Calculated properties

Q: What does AM05 give for a 2D slab of B2NP?
A: The theoretical E_gap is 1.66 eV.

Q: What does DFT-PBEsol give for PtPdGeSi (Pm) (+2.4% uniaxial strain along [100], other dimensions held)?
A: The near-Fermi-level density of states (DOS, window half-width ≈ 0.2 eV) is 0.276 states/eV per atom, the strain energy is 6.189 meV atom⁻¹ and the stress along the uniaxial loading direction (positive for tension) is 5.429 GPa.

Q: What does rVV10 give for copper(II) selenide (Fm-3m, No. 225)?
A: The near-Fermi-level density of states (DOS, window half-width ≈ 0.2 eV) is 0.505 states/eV per atom and the Fermi velocity averaged over the Fermi surface is 8.412 10⁵ m/s.

Q: What does DFT-PBEsol give for AuNaTe4 (P2/c) (remark: doubtful: it includes the strain energy of another functional's geometry)?
A: The formation energy is -0.21 eV atom⁻¹.